DFT results

Formula & Space group & Method & Remark & Result & experimental value \\
\hline
NaLiScCl5 & C2/c & r2SCAN+rVV10 & - & effective mass of holes at 12° to the c-axis 1.7 m_0; hole effective mass at 12 degrees from the direction perpendicular to the bc plane 4.9 m_0; mh* along b 5.6 m_0 & - \\
Rb2Rh(NO3)5·H2O & P-1 & r2SCAN & - & stiffness coefficient c24 -2.3 GPa; stiffness coefficient c25 -0.8 GPa; stiffness coefficient c26 0.6 GPa; stiffness coefficient c34 -4.6 GPa; stiffness coefficient c35 -2.9 GPa; stiffness coefficient c36 -0.5 GPa & - \\
Dy6Co2Ga & Immm & r2SCAN & metallic, and in good metals electrons carry most of the heat & K/G 1.91; longitudinal sound velocity 3.28 km s⁻¹; transverse sound velocity 1.82 km s⁻¹; average speed of sound 2.03 km s⁻¹; θ_Debye 209 K; minimum lattice thermal conductivity 0.46 W/(m·K) & - \\
Ca8RhIn2 & C2/m & r2SCAN & - & Im ε_inter at ħω = 0.5 eV 37; Im ε_inter at ħω = 0.75 eV 33; Im ε_inter at ħω = 1 eV 30; Im ε_inter at ħω = 1.25 eV 25; Im ε_inter at ħω = 1.5 eV 21; Im ε_inter at ħω = 2 eV 13 & - \\
CdSe & P6_3mc & GW (G₀W₀@r2SCAN) & - & calculated bandgap energy 1.76 eV & CdSe (hexagonal): band gap 1.75 eV (A valence band) \\
RhAg2Zn5 & I4/mmm & r2SCAN & - & R at λ = 450 nm 51 %; R at λ = 550 nm 54 %; R at λ = 633 nm 66 %; R at λ = 650 nm 67 % & - \\
Pd14InTe & P4/mmm & r2SCAN & - & Im ε_inter at ħω = 0.5 eV 132; Im ε_inter at ħω = 0.75 eV 68; Im ε_inter at ħω = 1 eV 43; Im ε_inter at ħω = 1.25 eV 37; Im ε_inter at ħω = 1.5 eV 28; Im ε_inter at ħω = 2 eV 18 & - \\
ZnIn2SnF6 & R-3 & HSE06 & - & calculated bandgap energy 2.66 eV & - \\